dehydrated amorphous SiO2 surface exposing strained silicon atoms and bearing 1.4 free OH groups per square nanometer, surface O atom (bonded to Si, and to Zr of the adsorbate; 0.6 Å below the adsorbate-free surface's top heavy atom) beside reacted Zr(NEtMe)4 (split into C9H24N3Zr (on O and Si) and C3H8N (on Si)), adsorbed at a surface density of 0.69 × 10¹⁴ per cm²; r2SCAN on r2SCAN+rVV10 geometries (remark: one small patch, and a learned potential made the glass; the surface is metastable, as it has a lower form; other products may be lower); Bader charge of O (ground state): -1.47 e; Bader charge of O (with the core hole, counting its charge): -0.85 e
α-Al2O3 [R-3c], C on Al's site next to F on O's site, charge 0, atom: O with 1 C at 1.52 Å and 3 Al at 1.95 to 2.10 Å, 1.5 Å from the defect; r2SCAN meta-GGA; Bader charge of O (ground state): -1.40 e; change in the Bader charge of O (from the perfect crystal): 0.27 e